## trigonal InAl$_2$P$_3$ (P3m1, no. 156), (11$\bar{2}$0) surface, 8.0 Å slab
LDA results
remark: doubtful: it includes the strain energy of another functional's geometry
surface formation energy: 0.93 J m⁻²

## B1 lead monoselenide, (001) surface, 15.2 Å slab
PBE results
E$_{vac}$ − E$_{VBM}$: 4.23 eV

## rhombohedral GaBN$_2$ (R3m, no. 160), (11$\bar{2}$0) surface, 8.6 Å slab
GLLB-SC results
calculated band gap: 4.08 eV

## LiNiGa2 (Fm-3m), Ru substituting for Ni, 1 in 8
PBEsol results
average DOS within approximately ±0.4 eV of the Fermi level: 0.312 states/eV per atom

## HfZrS4 (P-3m1), As substituting for S (next to 3 Zr), 1 in 16
PET-OMat-S+D3(BJ) (machine-learned potential) results
substitutional energy: 2.82 eV

## rhombohedral Cs3RbLi2In2Cl12 (No. 160)
r2SCAN results
formation energy per atom: -1.94 eV atom⁻¹

## coloradoite (mercury(II) telluride), (110) surface, 4.7 Å slab
PBE results
nearest-neighbor distance averaged over all atoms: 2.789 Å
vertical distance between the film's topmost and bottommost nuclei: 2.841 Å
shortest interatomic distance: 2.789 Å

## monoclinic ZrSnSe$_4$ (P2/m, no. 10), ultrathin sheet, 1L
PW91 results
average DOS within approximately ±0.2 eV of the Fermi level: 0.218 states/eV per atom